crystal	space group	case	method	remark	defect formation energy [eV]
Ba2LaTaO6	R-3	neutral Ta interstitial, 30-atom cell, from the pure elements	r²SCAN	-	6.04
cubic lutetium dihydride	-	neutral vacancy on the H sublattice, H-rich limit, 24-atom supercell	PBEsol	-	1.46
Ga3P2As	Cm	neutral Ga vacancy (site 4 of 6), 36-atom cell, from the pure elements	LDA	doubtful: it includes the strain energy of another functional's geometry	3.65
SnCdSeTe	R3m	neutral antisite Sn on the Te sublattice, supercell size: 28 atoms, reference: pure elements	RPBE	doubtful: it includes the strain energy of another functional's geometry	1.47
VSnO4	Cmmm	neutral vacancy on the vanadium sublattice, supercell size: 24 atoms, reference: pure elements	LDA	doubtful: it includes the strain energy of another functional's geometry	7.58
ZnGa2S2Se2	Cmm2	neutral vacancy on the Se sublattice, supercell size: 28 atoms, reference: pure elements	LDA	-	2.43
PtGeSb2Te5	P3m1	neutral Sb vacancy (site 2 of 2), 36-atom cell, from the pure elements	rev-vdW-DF2	-	-0.43
ScTaC2	R-3m	neutral vacancy on the Ta sublattice, supercell size: 28 atoms, reference: pure elements	PBE	doubtful: it includes the strain energy of another functional's geometry	9.38
Cu2GaAlSe4	I-4	neutral Cu vacancy (site 2 of 2), 40-atom cell, from the pure elements	LDA	doubtful: it includes the strain energy of another functional's geometry	0.55
TiRuIr2O8	Pmmm	neutral antisite Ru on the Ir sublattice (site 2 of 2), supercell size: 24 atoms, reference: pure elements	PBE	-	-0.74
ordered Mg0.5Zn0.5O	R-3m	neutral antisite Mg on the Zn sublattice, supercell size: 28 atoms, reference: pure elements	LDA	-	-3.02
SnSi2Ge3	P3m1	neutral antisite Si on the Ge sublattice (next to 3 Si and 1 Sn), supercell size: 24 atoms, reference: pure elements	vdW-DF-C09	doubtful: it includes the strain energy of another functional's geometry	0.07
2H graphite (carbon)	-	neutral C self-interstitial, supercell size: 36 atoms, reference: pure elements	rev-vdW-DF2	-	7.15
In4P2AsSb	Pmm2	neutral As-on-P antisite, 32-atom cell, from the pure elements	PET-OMAD-S (machine-learned potential)	-	-0.04
beta-bismuth monoiodide	C2/m	neutral antisite I on the Bi sublattice (3-fold site), Bi-rich limit, 24-atom supercell	PBE+D3(BJ)	doubtful	1.30
ordered WS1.5Te0.5	P3m1	neutral vacancy on the S sublattice (site 3 of 3), supercell size: 24 atoms, reference: pure elements	PET-OMat-S (machine-learned potential)	doubtful: it includes the strain energy of another functional's geometry	3.10